DFT results

formula	system	functional	remark	lg of the uptake rate on NiSi(010) relative to that on SiO2, at 250 °C	lg of the uptake rate on NiSi(010) relative to that on SiO2, at 400 °C	lg of the uptake rate on NiSi(010) relative to that on SiO2, at 550 °C
bare NiSi(010), in the setting Pnma, whose b is the shortest axis versus amorphous SiO2 with 4.1 OH per nm²	initial uptake of MoCl5 after the inhibitor aniline (100 Pa; a layer with a one-molecule gap in each cell wherever it stays), gas-phase precursor at a pressure of 10 Pa	transition-state theory on r2SCAN+rVV10 (no better than guessing on published processes)	this method missed its lab check on sticking probabilities; first steps on ideal surfaces, not a film's selectivity; one patch of a glass that a learned potential made; the slab has a lower form; this approach missed its lab check on selectivity; uptake on NiSi(010) is rough; uptake on SiO2 may be too low	1.0	1.8	2.2